First-principles data

PbHg$_3$STe$_3$ [Pmm2, orthorhombic] / MVS / hole eff. mass (directional harmonic avg.): 1.407 m_0
BrCl4Cs2IPt [I4mm] / DFT-PBEsol / hole eff. mass (directional harmonic avg.): 1.081 m_0
Sr2TeSe2 [I4/mmm], at 3 GPa / LAK / hole eff. mass (directional harmonic avg.): 0.558 m_0
Ca3WO6 [P21/c], +2.4% uniaxial strain along [100] / DFT-PBEsol (remark: doubtful) / hole eff. mass (directional harmonic avg.): 3.695 m_0